First-principles data

Task: estimate the DFT-PBEsol result for the Ti-V-Al compound Ti<sub>4</sub>VAl<sub>3</sub> (space group No. 139) (lattice parameters set to Ti<sub>4</sub>VGa<sub>3</sub> values).
Answer: bulk modulus K 146 GPa

Task: estimate the MACE-MPA-0 (machine-learned potential) result for In<sub>2</sub>Ga<sub>2</sub>GeO<sub>8</sub> (space group No. 12).
Answer: bulk modulus K 133 GPa